PBE gives As₄In₆PSb (space group Pm) an E_f of -0.20 eV/atom.

PBE+U gives GaMnNiO₄ (space group Imma) an E_f of -1.80 eV/atom.

MACE-MPA-0 (machine-learned potential) gives CSi₆Sn (space group R3m) an E_f of 0.23 eV/atom.

SevenNet-l3i5 (machine-learned potential) gives Ge₃Si₂Sn (space group Imm2) an E_f of 0.03 eV/atom.

TPSS predicts that HfNbSi₄Ti₂ (space group Pmmm) (remark: doubtful: it includes the strain energy of another functional's geometry) has an E_f of -0.51 eV/atom.

PBEsol gives Sc2B2SbP3 (space group Fmm2) an E_f of -0.19 eV/atom.

PET-OMat-S (machine-learned potential) gives BN₂Sc (space group R-3m) an E_f of -0.29 eV/atom.

MACE-MPA-0 (machine-learned potential) gives BaHf₂O₆Sr (space group R3m) (remark: doubtful) an E_f of -3.52 eV/atom.

PBEsol gives N₂O₃Ti₃ (space group Cmc2₁) an E_f of -2.42 eV/atom.

LAK gives HfTiN2 (space group P4/mmm) (remark: doubtful: it includes the strain energy of another functional's geometry) an E_f of -1.79 eV/atom.

PBE predicts that TiMnGe (space group Ima2) has an E_f of -0.49 eV/atom.

PBEsol gives ordered Ta₀.₈Nb₀.₂N (space group P-6m2) an E_f of -1.33 eV/atom.

PBEsol predicts that BaCaHf₂O₆ (space group P4/mmm) has an E_f of -3.33 eV/atom.

MACE-MPA-0 (machine-learned potential) gives HfTa3Si4 (space group Pm) an E_f of -0.53 eV/atom.

PBE+D3(BJ) gives Na4SrSe2F2 (space group P4/mmm) an E_f of -1.77 eV/atom.

LDA gives AlGaNP (space group P3m1) an E_f of -0.60 eV/atom.

PBE gives ilmenite-type O₃SnZn an E_f of -1.51 eV/atom.

PBEsol predicts that KFe2As2 (space group I4/mmm) (remark: doubtful: it includes the strain energy of another functional's geometry) has an E_f of -0.30 eV/atom.

LAK predicts that O₃Pb₂Zn (space group C2/m) has an E_f of -1.39 eV/atom.

PET-OMat-S (machine-learned potential) predicts that TiMoRu2N2 (space group P4mm) has an E_f of 0.12 eV/atom.

LDA gives CsCl-type PdMg (space group Pm-3m) an E_f of -0.76 eV/atom.

LDA predicts that Cu₄In₇Sn (space group P-43m) has an E_f of 0.01 eV/atom.

PBEsol gives TaNbAs2O10 (space group Pm) an E_f of -1.89 eV/atom.

optB88-vdW gives stannite Cu₂GeS₄Zn (remark: doubtful: it includes the strain energy of another functional's geometry) an E_f of -0.58 eV/atom.